Simulation summary

crystal; symmetry; case; functional; remark; result
Ba2Ga; Pnma; (0 0 1)-oriented surface; RPBE; relaxed again to a volume 12% larger than its try's; adsorption energy of N by RPBE -0.63 eV
Ge3TeSe2; P3m1; -; HSE06; -; theoretical least direct gap 0.90 eV
ScInSe2; P6_3/mmc; -; r2SCAN+rVV10; -; net moment 0.0 μB per atom
Ba2CaH6; Fm-3m; -; HSE06; -; "theoretical least direct gap 3.29 eV; theoretical band gap with spin-orbit coupling 3.21 eV"
wurtzite-derived Zn3WN4; -; -; r2SCAN; -; electronic permittivity by r2SCAN 6.33
Be18Zr19Te18; Pmm2; (001) surface; r2SCAN; -; adsorption energy of whole CH4 in r2SCAN -0.26 eV
Cu3GaAl8O15; Cm; -; r2SCAN; -; net moment 0.0 μB per atom
HoNi4In; F-43m; (100) surface; r2SCAN; -; adsorption energy of whole NH3 in r2SCAN -1.07 eV
Mg9Sb2AsN3; P-3m1; -; r2SCAN+rVV10; -; theoretical band gap 1.5 eV
ScZr3Mn2Al6; P3m1; -; r2SCAN; -; energy of formation -0.5 eV per atom
BaAlGeN3; P2_1; vacant nitrogen site (VN); the study of a defect (r2SCAN, against HSE06's band edges); -; defect's formation energy in mid-gap, under the growth that favours it 1.87 eV
Hf4Ag2AlN2; P6_3/mmc; (0001)-oriented surface; r2SCAN; on (0001), next to Ag; "barrier to splitting gaseous H2O in r2SCAN 1.01 eV; barrier to splitting adsorbed H2O in r2SCAN 1.33 eV; transition-state energy for splitting H2O in r2SCAN 1.01 eV"